Q: What does HSE06 give for Br at the O position in Sn₂CN₂O (space group Pccn, #56) (1 out of 8) (remark: doubtful: the cell isn't fully relaxed)?
A: The substitution energy E_sub is 3.23 eV.